First-principles data

r²SCAN+rVV10 run on amorphous SiBCN with 8% H (modelled as Si28B24N54C8H10), reaction B-N + CH3OH → B-OCH3 + H-N of one molecule with one B-N bond, at one 1.45 Å bond picked for a low transition state, with the attacked B bonded to 3 N, and the leaving N to 1 H and 2 B at angles of 104° and 118° to the bond (remark: not checked against measurements; the glass is a bond-switching model; this glass's gap and easiest reactions may be those of defects) finished: energy of the pre-reaction complex relative to the gas-phase molecule and the bare glass = -0.79 eV